First-principles data

At the PBE0 level, MgCd4S5 (R3m) (-3.6% biaxial strain in the (11-20) plane, other dimensions held) shows a theoretical electronic band gap of 3.2 eV. At the PET-OMAD-S+D3(BJ) (machine-learned potential) level, Ag3AuTe2 (R32) (remark: without LO-TO splitting) shows a highest-frequency Γ mode without LO–TO splitting of 210 cm^-1. At the MACE-MPA-0 (machine-learned potential) level, PbCd$_{2}$S$_{3}$ (Imm2, #44) (+4.5% uniaxial deformation along [001]) shows a strain energy E$_{s}$ of 2.826 meV/atom and a uniaxial normal stress (compression negative) of 0.771 GPa. According to rev-vdW-DF2, Ca$_{2}$AgIn (Fm$\bar{3}$m, #225) (remark: without LO-TO splitting) has a highest-frequency Γ mode without LO–TO splitting of 184 cm^-1. According to DFT (LDA), iron digermanide (FeGe$_{2}$) (I4/mcm, #140) ((110)-plane biaxial strain: +1.6%) has a magnetic moment per atom of 0.4 μB/atom. According to AM05, GaAlBP3 (P3m1) (-0.75% biaxial strain in the (0001) plane) has a cell volume per atom of 17 A^3/atom. According to DFT-r2SCAN, La2ZnHg5Si2 (Amm2) has a volumetric mass density of 10.22 g cm⁻³, a nearest-neighbor distance averaged over all atoms of 2.714 Å, a lattice parameter a of 6.378 Å, a unit-cell edge length b of 6.318 Å, a lattice parameter c of 11.31 Å and an average bond length from Zn to its 4 closest atoms of 2.609 Å. According to MACE-MPA-0 (machine-learned potential), CdHg$_{2}$MnS$_{4}$ (Cm, #8) (remark: not the ground state) has a ΔE$_{f}$ of -0.4 eV/atom. At the r²SCAN+D3(BJ)-ATM level, LaAuPdGe$_{2}$ (I$\bar{4}$m2, #119) shows a density of states N(E) averaged over approximately E$_{F}$ ± 0.2 eV of 0.356 states/eV per atom. At the DFT-HSE06 level, CsYCdCl$_{6}$ (P312, #149) shows a theoretical electronic band gap of 5.6 eV. At the DFT-r2SCAN level, TiPt$_{2}$Ni (P4/mmm, #123) (lattice parameters set to ZrPt$_{2}$Ni values) shows a nearest-neighbor distance averaged over all atoms of 2.777 Å and a mean bond length between the Ti site and its 12 nearest neighbours of 2.782 Å. At the DFT-r2SCAN level, TaZrC2 (R3m) (on the lattice of TaNbC2) shows a density of states N(E) averaged over approximately E$_{F}$ ± 0.2 eV of 0.425 states/eV per atom, a mean Fermi velocity ⟨v$_{F}$⟩ of 3.982 10⁵ m/s, a Drude ħω_p (rms average over x, y and z) of 4.269 eV, a Drude ħω_p (ab-plane component) of 4.617 eV, a Drude plasma frequency for light polarized along c of 3.467 eV and a direction-averaged ρλ of 11.98 10⁻¹⁶ Ω m². At the SOGGA level, LiAg$_{3}$Sr$_{4}$As$_{4}$ (I$\bar{4}$2m, #121) shows a VRH shear modulus G of 31.96 GPa, a Hill-averaged Young's modulus of 79.89 GPa, a frequency of the highest optical mode at Γ in the computed cell of 351.3 cm^-1, a mixing enthalpy with respect to P4/nmm LiSrAs and P4/nmm AgSrAs of -6.927 meV/atom, a Poisson's ratio (Hill) of 0.250 and a v$_{L}$ (polycrystal) of 4.052 km s⁻¹. At the MACE-MPA-0 (machine-learned potential) level, Cs$_{2}$TaOBr$_{5}$ (I4mm, #107) shows a frequency of the highest optical mode at Γ in the computed cell of 935.2 cm^-1. At the DFT-PBEsol level, MgY$_{2}$Al (Immm, #71) shows a cell volume per atom of 24 A^3/atom. According to DFT-r2SCAN, Li$_{2}$Nb$_{2}$Se$_{3}$Te (P3m1, #156) (remark: doubtful) has an average electron effective mass of 0.55 m_e.